A Cu atom occupying a Mn lattice site in a sheet of HMnCl3 (1 out of 6) was studied in HSE12 (remark: not the ground state; doubtful), where its electron affinity equals 4.98 eV.
A neutral vacancy on the Nb sublattice in NbTa2Sb (space group P4_2/mmc) (32-atom host supercell, chemical potentials taken from the elemental phases) was studied in r²SCAN+rVV10+SOC, where its formation energy equals 2.88 eV.
A (100) slab of NiPtCoFe (space group I-4m2) (thickness t = 7.3 Å) was studied in r²SCAN+rVV10, where its magnetic moment equals 1.57 μB/atom.
A neutral vacancy on the Fe sublattice in Ir6FeMo (space group P4/mmm) (32-atom host supercell, chemical potentials taken from the elemental phases) was studied in PBEsol (remark: not the ground state), where its formation energy equals 1.92 eV.